{"compound": "Mo3Zr2Si4", "space_group": "P2_1/c", "system": "neutral Mo-on-Zr antisite defect, 36-atom supercell, elemental reference states", "method": "r2SCAN+SOC", "remark": "doubtful: it includes the strain energy of another functional's geometry", "formation energy [eV]": 2.5}
{"compound": "PdLa2Ge2", "space_group": "C2/m", "system": "neutral H interstitial defect, 30-atom supercell, elemental reference states", "method": "r2SCAN+SOC", "remark": "doubtful: it includes the strain energy of another functional's geometry", "formation energy [eV]": -0.7}
{"compound": "Nb2TaP3", "space_group": "Cm", "system": "neutral vacant Nb site (site 4 of 4), 48-atom supercell, elemental reference states", "method": "PET-OMat-S (machine-learned potential)", "formation energy [eV]": 3.8}
{"compound": "Ga4InCu3Y2", "space_group": "P-4m2", "system": "neutral Cu self-interstitial, 30-atom supercell, elemental reference states", "method": "GGA-PBEsol", "formation energy [eV]": 1.3}